| formula | space group | system | functional | valence band maximum below the vacuum level [eV] |
|---|---|---|---|---|
| zinc-blende SiGe (110) surface | F4̄3m, #216 | H-capped slab of thickness 9.8 Å | HSE06@PBE | 4.9 |